When Ag1 Lu1 Te2 (No. 166) is calculated with r2SCAN+rVV10, the net magnetic moment μ is 0.00 μB/atom. We ran r²SCAN on Be1 Si1 Zr2 (No. 38) and found that its net magnetic moment μ is 0.00 μB/atom. We ran PBEsol on Mg2 Pd1 Si2 (No. 141) and found that its net magnetic moment μ is 0.00 μB/atom. We ran r²SCAN on NaNbSi$_2$O$_7$·3H$_2$O (No. 9) and found that its net magnetic moment μ is 0.00 μB/atom. We ran r²SCAN on Li5NCl2 (P-3m1) and found that its net magnetic moment μ is 0.00 μB/atom. When Bi2 I1 O4 Y1 (No. 123) is calculated with r2SCAN+rVV10, the net magnetic moment μ is 0.00 μB/atom. When Br1 Ge2 La2 (No. 166) is calculated with r2SCAN+rVV10, the net magnetic moment μ is 0.00 μB/atom. When In1 Po1 (No. 225) is calculated with r2SCAN+rVV10, the net magnetic moment μ is 0.00 μB/atom. We ran HSE06 on Na1 Pt2 Se3 (No. 186) and found that its net magnetic moment μ is 0.00 μB/atom. When rock salt titanium nitride (No. 225) is calculated with r²SCAN, the net magnetic moment μ is 0.00 μB/atom. When Be1 C2 N4 Zn1 (No. 21) is calculated with HSE06, the net magnetic moment μ is 0.00 μB/atom. When Sr4N2HBr (R-3m) is calculated with HSE06, the net magnetic moment μ is 0.00 μB/atom. We ran r²SCAN on Ge1 Ni1 Pt1 (No. 129) and found that its net magnetic moment μ is 0.00 μB/atom. We ran r²SCAN on ZnCrO$_4$ (zinc chromate) (No. 63) and found that its net magnetic moment μ is 0.00 μB/atom. When Al1 C2 N3 Te1 (No. 59) is calculated with r2SCAN+D4, the net magnetic moment μ is 0.00 μB/atom. We ran r2SCAN+rVV10 on Bi$_2$Te$_3$ (bismuth telluride) (No. 71) and found that its net magnetic moment μ is 0.00 μB/atom.